DFT results

Crystal, System, Method, Remark, "lg of the substrate-to-substrate uptake rate ratio, Ru(0001) divided by ZrO2, T = 150 °C", "lg of the substrate-to-substrate uptake rate ratio, Ru(0001) divided by ZrO2, T = 250 °C", "lg of the substrate-to-substrate uptake rate ratio, Ru(0001) divided by ZrO2, T = 350 °C"
"bare Ru(0001) against ZrO2(-111) (monoclinic, hydroxylated, 4.5 bridging OH per nm²)", "initial uptake of bis(ethylcyclopentadienyl)ruthenium after the inhibitor acetylacetone (enol) (100 Pa; a full layer wherever it stays), precursor at 10 Pa", transition-state theory on r2SCAN+rVV10 (no better than guessing on published processes), "this method missed its lab check on sticking probabilities; first steps on ideal surfaces, not a film's selectivity; this approach missed its lab check on selectivity; uptake on Ru(0001) is rough; uptake on ZrO2 may be too low", 59.5, 48.1, 40.5